alpha-aluminium oxide, substitutional iridium impurity at the aluminum site (IrAl), charge -2, spin 1, about C3 symmetry, nucleus: O with 4 Al at 1.80 to 2.08 Å, 4.25 Å from the atom with the most spin, mean of 3 alike
functional: PBEsol on HSE06 geometries
remark: this charge is never the stable one
¹⁷O hyperfine coupling (A$_{xx}$ + A$_{yy}$ + A$_{zz}$)/3: -3.05 MHz
anisotropic ¹⁷O hyperfine coupling constant b (A∥ = a + 2b): -0.34 MHz
nuclear quadrupole coupling constant of ¹⁷O: -2.09 MHz
atomic spin population (Voronoi partitioning): 0.004 electrons